* Mo-site Pt in free-standing 2H-MoSe2 single layer: HSE (remark: such sites, shapes and spins missed their lab check) distance from the Pt atom to its nearest neighbour, Se (charge +2) 2.49 Å, Bader charge of the Pt atom (charge +2) -0.12 e, distance from the Pt atom to its nearest neighbour, Se (charge +1) 2.44 Å, Bader charge of the Pt atom (charge +1) -0.10 e, distance from the Pt atom to its nearest neighbour, Se (charge 0) 2.43 Å, Bader charge of the Pt atom (charge 0) -0.08 e
* W-site Pt in free-standing 2H-WSe2 single layer: HSE (remark: such sites, shapes and spins missed their lab check) distance from the Pt atom to its nearest neighbour, Se (charge -1) 2.43 Å, Bader charge of the Pt atom (charge -1) -0.08 e, net spin moment (charge -2) 0.0 μB, distance from the Pt atom to its nearest neighbour, Se (charge -2) 2.42 Å, Bader charge of the Pt atom (charge -2) -0.08 e